First-principles data

r²SCAN with half a core hole gives an O atom (neighbours Ga at 1.89 Å (which has 4 O), Zn at 2.04 Å (4 O), In at 2.19 Å (5 O), In at 2.36 Å (6 O)) in amorphous InGaZnO4 (defect-free, quenched sample 1, 1 eV broadening, energy scale calibrated to ZnO's measured peak) (remark: such values missed their lab check; a learned potential made the glass) a leading-edge position of the O K-edge XAS at σ_abs = 0.25 Mb of 531.99 eV, a centre of gravity of the oxygen K-edge X-ray absorption spectrum over 528–548 eV of 538.57 eV, an O K-edge XAS peak position (1st of 4 peaks) of 534.0 eV, a position of the 2nd of 4 oxygen K-edge absorption peaks of 536.4 eV, a hν at O K-edge XAS peak 3 of 4 of 538.6 eV and an oxygen K-edge absorption peak energy (4th of 4 peaks) of 544.4 eV.